DFT results

1. amorphous InGaZnO4 of low density (5.24 g/cm³), In atom (bonded to 5 O at 2.05 to 2.20 Å) (the lower in coupling of 2 such), defect-free, quenched sample 1: HSE06 on r2SCAN geometries (remark: such values missed their lab check, which had only other elements; a learned potential made the glass; the sign means little, as η is near 1) nuclear quadrupole interaction constant C_Q(¹¹⁵In) -253 MHz